DFT results

Task: estimate the DFT-HSE06 result for SrBe2N2 in I4/mcm, No. 140.
Answer: theoretical least direct gap 3.26 eV

Task: estimate the G0W0@r2SCAN result for α-anhydrous magnesium sulfate (start: r²SCAN).
Answer: least direct gap by G0W0 from r2SCAN 9.77 eV and excess of the least direct gap over the band gap by G0W0 from r2SCAN 0.08 eV

Task: estimate the DFT-PBE result for β-chromium orthophosphate.
Answer: density 3.83 g/cm³, energy above competing phases -30 meV/atom and cohesive energy 5.42 eV/atom

Task: estimate the DFT-r2SCAN result for Sr2CrTcO6 in P4/mmm, No. 123.
Answer: density 5.93 g/cm³, energy above competing phases 18 meV/atom, cohesive energy 5.61 eV/atom and states at Fermi level 0.47 per eV per atom

Q: What does r2SCAN+rVV10 give for Y2CSe in R-3m?
A: The net magnetic moment is 0.0 μB per atom.

Task: estimate the DFT-r2SCAN result for BeO in P63mc.
Answer: formation energy -3.0 eV per atom
As measured, BeO (hexagonal, P63mc) has a formation enthalpy of -610.9 kJ/mol (293 K).

Q: What does DFT-HSE06 give for ZnInGaS4 in R3m?
A: The theoretical least direct gap is 0.89 eV.

Q: What does r2SCAN+rVV10 give for Rb2AuBi in Cmcm?
A: The density is 6.28 g/cm³, the energy above competing phases is -31 meV/atom and the cohesive energy is 2.49 eV/atom.

Task: estimate the DFT-PBE result for LiFeF3 in P-1, No. 2.
Answer: formation energy -2.3 eV per atom

Task: estimate the DFT-r2SCAN result for CuMnS2 in Pna2_1, No. 33.
Answer: largest atomic moment 3.91 μB, magnetisation 0.61 T, size of the spin polarisation at Fermi level 100 % and lead of parallel spins over the best other order 58 meV per magnetic atom

Q: What does DFT-r2SCAN give for Y2Au3Ga5 in P-4m2, No. 115?
A: The energy above competing phases is 46 meV/atom.

Task: estimate the DFT-r2SCAN result for NaTmF4 in P4/nbm.
Answer: volume 13 Å³ per atom